Task: estimate the r2SCAN+U result for Li2MnO6Te in P-31c, trigonal.
Answer: theoretical density 4.70 g/cc and energy relative to competing phases -39 meV per atom

Q: What does PBE give for Ni3Sb2TeY3 in Imm2, orthorhombic?
A: The theoretical density is 6.99 g/cc, the energy relative to competing phases is 73 meV per atom, the E_coh per atom is 4.71 eV per atom and the total density of states (TDOS) at EF is 0.34 per eV per atom.

Task: estimate the r2SCAN+rVV10 result for InSbTe2 in R-3m, rhombohedral.
Answer: theoretical density 6.51 g/cc, energy relative to competing phases 88 meV per atom, E_coh per atom 2.81 eV per atom and total density of states (TDOS) at EF 0.05 per eV per atom

Task: estimate the PBE result for MgSiY in Pnma, orthorhombic.
Answer: theoretical density 3.63 g/cc, energy relative to competing phases 60 meV per atom, E_coh per atom 3.97 eV per atom and total density of states (TDOS) at EF 0.68 per eV per atom

Task: estimate the r2SCAN+rVV10 result for LaFeBr in P-3m1.
Answer: theoretical density 5.58 g/cc, energy relative to competing phases 182 meV per atom, E_coh per atom 4.43 eV per atom and total density of states (TDOS) at EF 0.58 per eV per atom

Task: estimate the PBE result for FOSb in Pnma, orthorhombic.
Answer: theoretical density 4.60 g/cc, energy relative to competing phases 15 meV per atom and E_coh per atom 4.09 eV per atom

Q: What does r2SCAN give for Al2Ba2LaNbO9 in P-3m1, trigonal?
A: The theoretical density is 6.43 g/cc, the energy relative to competing phases is 48 meV per atom and the E_coh per atom is 6.46 eV per atom.

Q: What does r2SCAN give for K2CrTcO6 in Fm-3m?
A: The theoretical density is 4.74 g/cc, the energy relative to competing phases is 124 meV per atom and the E_coh per atom is 4.74 eV per atom.

Task: estimate the r2SCAN result for CaCoLi2O4 in I-42m, tetragonal.
Answer: theoretical density 3.39 g/cc, energy relative to competing phases 92 meV per atom and E_coh per atom 4.69 eV per atom

Q: What does r2SCAN give for L10 HgPd?
A: The theoretical density is 14.57 g/cc, the energy relative to competing phases is -24 meV per atom, the E_coh per atom is 2.51 eV per atom and the total density of states (TDOS) at EF is 0.25 per eV per atom.
Experiment gives it a density of 15.09 g/cm³ (potarite, calculated from cell, X-ray).

Q: What does r2SCAN+U give for F4Fe2O in C2/m, monoclinic?
A: The theoretical density is 3.59 g/cc and the energy relative to competing phases is 36 meV per atom.

Q: What does r2SCAN give for PtZr2 in I4/mcm, tetragonal?
A: The theoretical density is 10.29 g/cc, the energy relative to competing phases is -3 meV per atom, the E_coh per atom is 6.51 eV per atom and the total density of states (TDOS) at EF is 0.99 per eV per atom.

Task: estimate the r2SCAN+U+rVV10 result for BeMn2Si2O7 in P-421m.
Answer: theoretical density 3.81 g/cc and energy relative to competing phases 62 meV per atom

Q: What does r2SCAN give for CoNiB2 in Pmn21?
A: The theoretical density is 7.46 g/cc, the energy relative to competing phases is 3 meV per atom, the E_coh per atom is 5.70 eV per atom and the total density of states (TDOS) at EF is 0.39 per eV per atom.

Q: What does r2SCAN give for Li2Mn3O12Te2 in R-3, rhombohedral?
A: The theoretical density is 5.14 g/cc, the energy relative to competing phases is 23 meV per atom and the E_coh per atom is 4.45 eV per atom.

Q: What does r2SCAN give for As3P2Ta4Ti in P6_3/mmc, hexagonal?
A: The theoretical density is 10.55 g/cc, the energy relative to competing phases is 23 meV per atom, the E_coh per atom is 6.04 eV per atom and the total density of states (TDOS) at EF is 0.26 per eV per atom.

Task: estimate the r2SCAN+U result for FeO4V in Cc, monoclinic.
Answer: theoretical density 2.15 g/cc and energy relative to competing phases 55 meV per atom
Experimentally, FeO4V (P-1) has a density of 3.68 g/cm³.

Q: What does r2SCAN+D4 give for As4H6N2S4 in P1, triclinic?
A: The theoretical density is 2.74 g/cc.

Task: estimate the r2SCAN result for Bi3Na7O10 in C2, monoclinic.
Answer: theoretical density 5.85 g/cc, energy relative to competing phases 15 meV per atom and E_coh per atom 3.64 eV per atom

Q: What does r2SCAN+rVV10 give for Ba2IP in R-3m, rhombohedral?
A: The theoretical density is 4.50 g/cc, the energy relative to competing phases is -84 meV per atom and the E_coh per atom is 4.07 eV per atom.
Measurements on it find a density of 4.48 g/cm³ (anti-α-NaFeO2 type).

Task: estimate the PBE result for AuBr4Cs in P2_1/c, monoclinic.
Answer: theoretical density 4.38 g/cc, energy relative to competing phases -24 meV per atom and E_coh per atom 2.35 eV per atom

Q: What does r2SCAN+rVV10 give for BaBiS2Te in Cmce, orthorhombic?
A: The theoretical density is 5.94 g/cc, the E_coh per atom is 3.85 eV per atom and the total density of states (TDOS) at EF is 0.151 per eV per atom.

Task: estimate the r2SCAN+D4 result for (C2H4O2)2(Cl2) in P-1, triclinic.
Answer: theoretical density 1.49 g/cc and energy relative to competing phases 325 meV per atom

Task: estimate the r2SCAN result for Au2CdF8 in I4/m, tetragonal.
Answer: theoretical density 6.66 g/cc, energy relative to competing phases 78 meV per atom and E_coh per atom 2.86 eV per atom